Calculations on a Mg substitutional on In in InFeB2O6 [R-3] (1 out of 7) with r2SCAN+rVV10 (remark: not the ground state) yield a total spin moment m_s of the cell of 34 μ_B and a highest spin magnetic moment among all atomic sites of 4.104 μ_B.
Calculations on a Ga substitutional on Co in MnCoPt6 [P4/mmm] (1 out of 4) with DFT-PBEsol (remark: not the ground state; doubtful) yield a total spin moment m_s of the cell of 26.08 μ_B.
Calculations on a neutral Cu interstitial defect in BaTlO6I [P312] (periodic cell with 27 atoms) with DFT-PBEsol yield a total spin moment m_s of the cell of 1 μ_B and a highest spin magnetic moment among all atomic sites of 0.547 μ_B.
With SCAN, we obtain for a Na substitutional on Ti in rhombohedral BaTiO3 (1 out of 7) a total spin moment m_s of the cell of 3 μ_B and a highest spin magnetic moment among all atomic sites of 0.210 μ_B.
Calculations on a Eu substitutional on La (site 1 of 2) in La2W2O9 [P-1] (1 out of 4) with DFT-r2SCAN yield a total spin moment m_s of the cell of 6 μ_B and a highest spin magnetic moment among all atomic sites of 5.924 μ_B.
Calculations on a Zn substitutional on Ag in AgBC4N4 [P-43m] (with 25% zinc) with LDA+U yield a total spin moment m_s of the cell of 0.999 μ_B and a highest spin magnetic moment among all atomic sites of 0.046 μ_B.
With DFT-PBEsol, we obtain for Ta substituting for Ru in Sr3CoRuO6 [R-3c] (1 in 4) a total spin moment m_s of the cell of 17 μ_B and a highest spin magnetic moment among all atomic sites of 2.550 μ_B.
With r2SCAN+rVV10, we obtain for a Te substitutional on I in SbSeI [Pnma] (with 8.33% tellurium) a total spin moment m_s of the cell of 1 μ_B and a highest spin magnetic moment among all atomic sites of 0.385 μ_B.
Calculations on a Fe substitutional on Ge in ilmenite-type ZnGeO3 (1 out of 8) with mBEEF yield a total spin moment m_s of the cell of 2 μ_B and a highest spin magnetic moment among all atomic sites of 1.765 μ_B.
With DFT-r2SCAN, we obtain for Rh substituting for Ti in tetragonal SrTiO3 [I4/mcm] (1 in 8) (remark: doubtful) a total spin moment m_s of the cell of 1.001 μ_B.
Calculations on a N substitutional on O (10-fold site) in alpha-SrUO4 (1 out of 16) with DFT-PBEsol yield a total spin moment m_s of the cell of 1 μ_B and a highest spin magnetic moment among all atomic sites of 0.602 μ_B.
Calculations on Cl substituting for C in Mn3SnC [Pm-3m] (1 in 7) with HSE03 yield a total spin moment m_s of the cell of 65.4 μ_B and a highest spin magnetic moment among all atomic sites of 3.054 μ_B.